formula & symmetry & theory & volume [A^3/atom] \\
\hline
ScAu2 & I4/mmm & r2SCAN & 18.4 \\